Computed values

amorphous GaZnO_x (Ga/Zn = 1/2), Zn atom (bonded to 4 O; 3.62 Å from the defect) at an O vacancy (charge +2; the missing O was bonded to 4 Zn; nearest metals Zn at 1.9 Å, Zn at 2.1 Å, Zn at 2.4 Å, Zn at 3.0 Å and Zn at 3.3 Å); r2SCAN (remark: not checked against measurements; a learned potential made the glass; without the cell's charged background, about 0.2 eV higher per unit of positive charge; with the core hole its sign may differ); ΔE$_{B}$(Zn 1s, initial state) with respect to the pristine-film Zn average: -0.17 eV; ΔE$_{B}$(Zn 1s, initial state) with respect to the same site in the defect-free cell: -0.17 eV
amorphous GaZnO_x (Ga/Zn = 1/5), Zn atom (bonded to 4 O; 3.00 Å from the defect) at an O vacancy (charge 0; the missing O was bonded to 2 Ga and 1 Zn; nearest metals Ga at 1.5 Å, Ga at 1.5 Å, Zn at 2.1 Å, Zn at 3.0 Å and Zn at 3.4 Å); r2SCAN (remark: not checked against measurements; a learned potential made the glass; with the core hole its sign may differ); ΔE$_{B}$(Zn 1s, initial state) with respect to the pristine-film Zn average: 0.57 eV; ΔE$_{B}$(Zn 1s, initial state) with respect to the same site in the defect-free cell: 0.13 eV
amorphous InGaZnO4 of low density (5.53 g/cm³), Zn atom (bonded to 4 O; 2.32 Å from the defect) at two interstitial H from a split H2 (charge 0; as one H on metal and a hydroxyl; the metals nearest to either H are Zn at 1.7 Å, Zn at 1.7 Å, Zn at 2.3 Å, Ga at 2.4 Å and Ga at 2.6 Å); r2SCAN (remark: not checked against measurements; a learned potential made the glass; with the core hole its sign may differ); ΔE$_{B}$(Zn 1s, initial state) with respect to the pristine-film Zn average: 0.13 eV; ΔE$_{B}$(Zn 1s, initial state) with respect to the same site in the defect-free cell: 0.50 eV